N_O near the SiO<sub>2</sub>/Al<sub>0.25</sub>Ga<sub>0.75</sub>N polar-face interfaces, 2.2 Å into a-SiO<sub>2</sub> from interface 1, where SiO<sub>2</sub> meets the metal-polar (0001) face of Al<sub>0.25</sub>Ga<sub>0.75</sub>N, site with 2 bonds to Si / HISS (remark: one site in one model; shallow levels aren't counted; includes a wider rearrangement of the stack) / stable charge with the Fermi level at the VBM of Al0.25Ga0.75N 2 e / stable charge with the Fermi level at the CBM of Al0.25Ga0.75N -1 e
vacant Al site near the interface of Si<sub>3</sub>N<sub>4</sub> on both polar faces of Al<sub>0.25</sub>Ga<sub>0.75</sub>N, 1.4 Å into the Al<sub>0.25</sub>Ga<sub>0.75</sub>N from interface 2 (N-face (000-1) Al<sub>0.25</sub>Ga<sub>0.75</sub>N against Si<sub>3</sub>N<sub>4</sub>), site bonded to 4 N / DFT-r2SCAN (remark: one site in one model; shallow levels aren't counted; includes a wider rearrangement of the stack) / stable charge with the Fermi level at the VBM of Al0.25Ga0.75N 3 e / stable charge with the Fermi level at the CBM of Al0.25Ga0.75N -3 e